| Crystal | System | Method | Remark | E_a,app (from the gas-phase reactant) [eV] |
|---|---|---|---|---|
| decomposition of Si3H8* into SiH3SiHSiH3* and H* over the Mo/Si-terminated (110) facet of MoSi2 in its tetragonal phase | - | RPBE//rev-vdW-DF2 | it probably has a faster way to split | -1.50 |
| SiH4* dissociation to SiH3* + H* on F/Rh(111) with 11.9 F atoms/nm² | A = 1.01 nm² | RPBE//rev-vdW-DF2 | - | 1.11 |
| surface reaction Ir(CH2CHCH2)(CO)3(ads) → Ir(CH2CHCH2)(CO)2(ads) + CO(ads) on CH2CHCH2-covered Ir(211) (2.2 CH2CHCH2 per nm²) | A = 1.82 nm² | optB88-vdW//rev-vdW-DF2 | the same calculation in rev-vdW-DF2 missed its lab check on clean surfaces' barriers | -3.06 |
| reaction Ru(dmbd)(CO)3* → Ru(CH3C(CH2)C(CH2)CH2)(CO)3* + H* on Al-terminated RuAl(100) precovered with 1.2 dmbd per nm² | 1.61 nm² cell, dmbd: 2,3-dimethylbutadiene | rev-vdW-DF2 | this method missed its lab check on clean surfaces' barriers; the barrier may be far too high, as the path may not begin at the reactant's lowest pose; any barrier to entering the layer is left out | 0.28 |